DFT results

Pd7Mo (I4/mmm, #139), -0.75% biaxial strain in the (100) plane by r2SCAN+SOC → density of states within about 0.2 eV of the Fermi energy 0.833 states/eV per atom
NbRhCoCu (F-43m) by PBEsol → density of states within about 0.2 eV of the Fermi energy 0.326 states/eV per atom, avg. Fermi velocity v_F 3.968 10⁵ m/s, shear modulus (VRH average) 38.04 GPa, Hill-averaged Young's modulus 108.3 GPa, C11 238.5 GPa, C12 233.7 GPa
TiZrSe2Te2 (P3m1, #156), at 1.5 GPa by r2SCAN+rVV10 → density of states within about 0.2 eV of the Fermi energy 0.275 states/eV per atom
PdNi3B2 (Fmm2), +1% uniaxial strain along [100] by PBEsol → density of states within about 0.2 eV of the Fermi energy 0.565 states/eV per atom, strain energy per atom 0.646 meV/atom, uniaxial tensile stress (negative in compression) 2.481 GPa
Zn2Pt2Sc (P4/mmm, #123), on the lattice of LaPt2Zn2 by HSE06 → density of states within about 0.2 eV of the Fermi energy 0.403 states/eV per atom
Pd3TiSi5 (Imm2, #44) by r2SCAN → density of states within about 0.2 eV of the Fermi energy 0.343 states/eV per atom
Al2CrTi3C2 (P3m1, #156) by WC (remark: doubtful: the average over energy may be far from the value at the Fermi level itself, and can even change the other way) → density of states within about 0.2 eV of the Fermi energy 0.442 states/eV per atom
cubic Laves phase Rh2Pu by PBEsol → density of states within about 0.2 eV of the Fermi energy 2.466 states/eV per atom, spin polarization P close to the Fermi level 81.51 %, max. atomic spin moment m_s 4.778 μB
CuGe2As3 (Imm2) by HSE06 (remark: doubtful: the average over energy may be far from the value at the Fermi level itself, and can even change the other way) → density of states within about 0.2 eV of the Fermi energy 0.052 states/eV per atom
Ag4Pd2Ti (C2/m, #12), at 20 GPa by PBEsol → density of states within about 0.2 eV of the Fermi energy 0.444 states/eV per atom
Cd4GeTe5 (R-3m, #166) by rMS-RPBEl → density of states within about 0.2 eV of the Fermi energy 0.293 states/eV per atom
FeHfCa2O6 (Fm-3m, #225) by PBEsol → density of states within about 0.2 eV of the Fermi energy 0.343 states/eV per atom, spin polarization P close to the Fermi level -100 %, shear modulus (VRH average) 78.47 GPa, Hill-averaged Young's modulus 207.4 GPa, C11 395.4 GPa, C12 93.04 GPa
Co6BSiGe (P-6, #174), spins ferromagnetic by mBEEF → density of states within about 0.2 eV of the Fermi energy 0.613 states/eV per atom, spin polarization P close to the Fermi level -55.72 %, max. atomic spin moment m_s 1.269 μB
Sc5P4Se (Immm) by PBEsol → density of states within about 0.2 eV of the Fermi energy 0.181 states/eV per atom
Pt2GeSi2 (P6_3/mmc, #194) by r2SCAN+SOC → density of states within about 0.2 eV of the Fermi energy 0.287 states/eV per atom
W2NbGe2Si4 (Fmm2, #42), -0.75% uniaxial strain along [010] by HSE12+SOC → density of states within about 0.2 eV of the Fermi energy 0.223 states/eV per atom